With ωB97M-V/SMD//B3LYP-D4, we obtain for the aqueous cleavage of the Si-O bond of Si(OSiH3)(OH)F-OSiH3 (a cluster model of SiO2) by water (3 further explicit waters, in pure water, an alternative to the lowest path found, associative path) (remark: this method missed its lab check) a Gibbs energy barrier at 25 °C (largest rise from the reactants or any minimum reached first) of 64.5 kJ/mol.